Computed values

Calculations on Al_W with an adjacent S vacancy in freestanding single-layer 2H-WS2 with hybrid DFT (HSE06) (remark: not checked against measurements) yield a formation energy when neutral (from fcc Al, bcc W and α-S) of 5.11 eV.